Computed values

interstitial C near the interface of Al2O3 on 4H-SiC(0001), 3.1 Å into the amorphous Al2O3 from interface 1, the Si face, (0001), of 4H-SiC against Al2O3, bonded to 1 Al + 2 O at charge +2, bonded to 4 Al at charge -4 by HSE (remark: one site in one model; a metastable level; this method missed its lab check) => transition level above valence band of 4H-SiC (0/-1) 1.85 eV, transition level below conduction band of 4H-SiC (0/-1) 1.28 eV, transition level above valence band of amorphous Al2O3 (0/-1) 3.75 eV, transition level below conduction band of amorphous Al2O3 (0/-1) 1.69 eV
•C≡Si3 center with O added close to the SiO2/4H-SiC{0001} interface, distance from interface 2 1.0 Å, within 4H-SiC, (000-1) C-face in contact with SiO2 by HISS (remark: one site in one model; a lower structure may be missing; the same calculation in HSE06 missed its lab check) => transition level above valence band of 4H-SiC (+1/0) 0.72 eV